Simulation summary

* silver mercury indium sulfide AgHg₂InS₄ (space group Cm, monoclinic): HISS+SOC me* 0.13 mₑ
* BaAu2SiTe4 (space group I222): WC calculated bandgap energy 0.0 eV
* intermetallic BaCd₂ (space group P6/mmm, hexagonal): optB88-vdW density of states within about 0.2 eV of the Fermi energy 0.819 states/eV per atom
* yttrium aluminum oxide YAl₃O₆ (space group R3, rhombohedral), [0001] axis strained uniaxially by +1.5%: WC calculated smallest direct gap 5.132 eV
* CrCu2Pd (space group P4/mmm): GGA-PBEsol longitudinal sound velocity vl (polycrystalline) 5.164 km s⁻¹, vt (polycrystal) 2.596 km s⁻¹, elastic Debye temperature θD 369.6 K
* blue gold (AuIn₂), uniaxially strained by +1.6% along [111], zero transverse strain: PET-OMAD-S (machine-learned potential) strain energy 1.601 meV per atom, longitudinal stress in uniaxial tension (+) or compression (−) 1.384 GPa
* intermetallic MgYAuGa (space group F4̄3m, cubic), [110] axis strained uniaxially by +1%: GGA-PBEsol (remark: without LO-TO splitting) highest-frequency Γ mode without LO–TO splitting 217 cm^-1
* GaBNP (space group P3m1, trigonal): PET-OMAD-S (machine-learned potential) lowest zone-center optical phonon frequency (negative if imaginary) 41.83 cm^-1
* PbSiTeO6 (space group P312): DD-PBE0 calculated bandgap energy 4.6 eV
* nickel aluminum phosphide NiAlP (space group F4̄3m, cubic): MACE-MPA-0 (machine-learned potential) Voigt–Reuss–Hill shear modulus 25.99 GPa, modulus of elasticity (Hill average) 73.24 GPa, C11 150.6 GPa, C12 125.5 GPa, C44 42.07 GPa, polycrystalline Poisson's ratio ν (Hill average) 0.409
* MgPbSSe (space group P4/mmm, tetragonal): WC (remark: without LO-TO splitting) highest-frequency Γ mode without LO–TO splitting 205 cm^-1
* yttrium scandium gold silicide Y₃Sc₃AuSi₂ (space group P6̄2m, hexagonal): r²SCAN density of states within about 0.2 eV of the Fermi energy 1.432 states/eV per atom
* intermetallic AgZr₂Au₃ (space group P4/mmm, tetragonal): r²SCAN (remark: doubtful) c-axis Drude plasma frequency 4.708 eV
* gamma-InSe (space group R3m), -2% biaxial strain in the (0001) plane: r2SCAN+D4 calculated smallest direct gap 1.236 eV [measured: unstrained InSe (rhombohedral, R3m): smallest direct gap 1.35 eV]
* Ba₃Sr₃P₃ICl₂ (space group Cm, monoclinic): GGA-PBEsol volume 33 Å3/atom
* TiWPtAl3 (space group Amm2), -3% uniaxial strain along [010]: HISS calculated bandgap energy 0.0 eV
* NbWSiC₃ (space group P3m1, trigonal), biaxially strained by +1.6% in the (101̄0) plane, cell otherwise fixed: PET-OMat-S (machine-learned potential) (remark: without LO-TO splitting) highest-frequency Γ mode without LO–TO splitting 674 cm^-1
* CsRbS (space group F-43m): RPA@r2SCAN formation enthalpy -1.3 eV per atom
* magnesium zinc cadmium telluride MgZn₃CdTe₅ (space group P1, triclinic): r²SCAN bulk modulus 45 GPa
* MoN (molybdenum mononitride) (space group P6₃/mmc, hexagonal): HISS density of states within about 0.2 eV of the Fermi energy 0.245 states/eV per atom
* In₄PSb₃ (space group R3m, rhombohedral), under biaxial strain of -1.5% in the (0001) plane: GGA-PBEsol (remark: without LO-TO splitting) highest-frequency Γ mode without LO–TO splitting 296 cm^-1
* CuAl2-type iron digermanide, under biaxial strain of +1.6% in the (110) plane: SevenNet-0 (machine-learned potential) lowest zone-center optical phonon frequency (negative if imaginary) -53.81 cm^-1
* titanium lead boride Ti₃PbB (space group Pm3̄m, cubic): HSE06 polycrystalline Poisson's ratio ν (Hill average) 0.243, longitudinal sound velocity vl (polycrystalline) 5.836 km s⁻¹, vt (polycrystal) 3.399 km s⁻¹, elastic Debye temperature θD 445.1 K
* CsRbH2I4 (space group I422): WC volume 39 Å3/atom